With r2SCAN+U, we obtain for Fe₂O₉S₂ in C2/m an electron mass (at 15° from a) of 20 m_e and an electron mass (along b) of 46 m_e.

Calculations on SnCu₂F₈ in C2/m with r²SCAN yield an electron mass (along b) of 1.5 m_e, an electron mass (along c) of 4.9 m_e and an electron mass (normal to the bc plane) of 45 m_e.

Calculations on MoSr₂Na₂O₆ in C2/m with r²SCAN yield an electron mass (at 6° from the normal to the ab plane) of 2.0 m_e, an electron mass (along b) of 2.5 m_e and an electron mass (at 6° from a) of 3.5 m_e.

With r²SCAN, we obtain for SnSr₇N₆ in Pbcn an electron mass (along b) of 0.27 m_e, an electron mass (along c) of 0.29 m_e and an electron mass (along a) of 0.29 m_e.